DFT results

DFT-PBEsol run on otherwise H-covered Si(001)-2×1, band of the symmetric Ge-H stretch of GeH3 bonded to Ge (one mode per cell) at the reacting site after the step GeH4(g) → GeH3* + H* (at the two atoms of one dimer (bare Ge and bare Ge)), 2.4 nm² cell (remark: the product may have lower forms) finished: harmonic frequency = 2060 cm-1
DFT-PBEsol run on AlN(10-10), with one NH2 on each top Al and one H on each top N, band of the antisymmetric N-H stretch of weakly hydrogen-bonded NH2 bonded to Al (3 modes per cell) at the reacting site after the step N-H* + HfCl4 → N-HfCl3* + HCl, 0.9 nm² cell (remark: the product may have lower forms) finished: intensity-weighted mean harmonic frequency = 3451 cm-1
rev-vdW-DF2 run on α-cristobalite SiO2(101) surface with 4.9 single silanol groups per nm², band of the C-O stretch of CO bonded to Mo (the lower in wavenumber of 2 such; 4 modes per cell) at the reacting site after the step Mo(CO)6 → Mo(CO)5* + CO, A_cell = 1.6 nm² (remark: such values missed their lab check in r2SCAN+rVV10; the product may have lower forms) finished: intensity-weighted mean harmonic frequency = 1940 cm-1
ωB97X-D3(BJ) run on gaseous ReI3⁻, sextet, anion of: rhenium triiodide finished: harm. freq. (mode 1/6, ascending) = 21 cm-1, harm. freq. (mode 2/6, ascending) = 21 cm-1, harm. freq. (mode 3/6, ascending) = 42 cm-1, harm. freq. (mode 4/6, ascending) = 148 cm-1, harm. freq. (mode 5/6, ascending) = 186 cm-1, harm. freq. (mode 6/6, ascending) = 188 cm-1
RPBE at r²SCAN's lattice run on zinc-blende InP, H_i, charge +1, C3v symmetry, local vibrational mode: the highest of 4 found about its light atoms, mainly a stretch of P-H (remark: further local modes may be missing) finished: vibrational wavenumber in the harmonic approximation using a cell with 64 sites and a single k point = 2338 cm-1
DFT-PBEsol run on hydroxylated m-HfO2(-111) with 2.3 terminal and 2.3 bridging OH groups per nm², band of the umbrella of CH3 bonded to N (2 modes per cell) at the reacting site after the step O-H* + SiMe2(NMe2)2 → O-SiMe2(NMe2)* + HNMe2, A_cell = 1.3 nm² (remark: such values missed their lab check in r2SCAN+rVV10; the product may have lower forms) finished: intensity-weighted mean harmonic frequency = 1380 cm-1
DFT-r2SCAN run on 4H-SiC, Mg_Si-Mg_Si, 4H polytype, charge -1, C1 but nearly Cs symmetry, local vibrational mode: the highest of 3, mostly of atoms other than the defect's Mg, in a phonon gap (remark: its lab check passed, but had no case like this; the ground state's spin is unsure; a nearby empty level may soften the modes too much) finished: harmonic vibrational frequency = 708 cm-1, vibrational frequency in the harmonic approximation with magnesium-26 rather than magnesium-24 in the defect center = 706 cm-1, harmonic frequency with ¹³C replacing one ¹²C atom 2.06 Å from the defect's Mg = 690 cm-1
ωB97X-D3(BJ) run on gaseous Zn(NCO)⁻, singlet, anion of: (isocyanato)zinc finished: harm. freq. (mode 1/6, ascending) = 42 cm-1, harm. freq. (mode 2/6, ascending) = 234 cm-1, harm. freq. (mode 3/6, ascending) = 663 cm-1, harm. freq. (mode 4/6, ascending) = 672 cm-1, harm. freq. (mode 5/6, ascending) = 1336 cm-1, harm. freq. (mode 6/6, ascending) = 2251 cm-1